DFT results

| Crystal | Space group | Theory | Result |
|---|---|---|---|
| Pr2USe5 | Pnma | r2SCAN+rVV10 | bulk modulus divided by modulus of rigidity 1.94; P-wave velocity VP 3.96 km s⁻¹; speed of sound (transverse waves) 2.19 km s⁻¹; Debye sound velocity vD 2.44 km s⁻¹; θ_Debye 245 K; κ_min 0.53 W/(m K) |
| Sr7V4Te12O41 | P-1 | r2SCAN shifted to the HSE06 gap | refractive index n at 36° from [010] (λ = 589 nm) 2.01; refractive index for 589 nm light polarised at an angle of 45° to the a-axis 2.04; n at 589 nm along the indicatrix axis 8° from the crystallographic c axis 2.11 |